Formula  Symmetry  Functional  B0 [GPa]
EuFe2Si2  I4/mmm  r²SCAN  97